Computed values

With one-shot HSE06 on r2SCAN+rVV10 orbitals and geometries, we obtain for a free-standing (100) slab of polar orthorhombic (Pca21) Hf0.5Zr0.5O2 with 6 cation layers (polarization on c, alternating Hf and Zr layers, (1×2) cell, bare surfaces, 2 Ga-for-Hf substitution and 1 O vacancy per 51 Å² cell, dopants in the middle layers) (remark: not checked against measurements; the doped film is only metastable; the k-mesh can miss a band edge) an ionisation energy (face with the higher vacuum level before doping) of 8.43 eV, an ionisation energy (face with the lower vacuum level before doping) of 7.56 eV, an electron affinity (face with the higher vacuum level before doping) of 3.94 eV, an electron affinity (face with the lower vacuum level before doping) of 3.06 eV and a calculated band gap (counting any surface states) of 4.50 eV.
Calculations on an O atom (neighbours Ga at 1.88 Å (which has 4 O), Zn at 1.94 Å (4 O), Zn at 2.05 Å (4 O), Zn at 2.27 Å (4 O); 2.79 Å from the defect) at an O vacancy (charge +2; the missing O was bonded to 4 Zn; nearest metals Zn at 2.1 Å, Zn at 2.6 Å, Zn at 2.7 Å, Zn at 2.8 Å and Zn at 3.4 Å) in amorphous Ga-Zn oxide (Ga:Zn = 1:5) (1 eV broadening, energy scale calibrated to ZnO's measured peak) with r2SCAN with a full core hole (remark: not checked against measurements; a learned potential made the glass) yield a peak cross-section of the O K-edge absorption (1st of 4 peaks) of 0.92 Mb, a peak cross-section of the O K-edge absorption (2nd of 4 peaks) of 0.87 Mb, a peak cross-section of the O K-edge absorption (3rd of 4 peaks) of 0.83 Mb and a peak cross-section of the O K-edge absorption (4th of 4 peaks) of 0.57 Mb.